DFT results

Mg14GaSn (P4/mmm), neutral Ga-on-Mg antisite defect (site 4 of 5), 32-atom cell | HSE06 | average DOS within approximately ±0.4 eV of the Fermi level: 0.365 states/eV per atom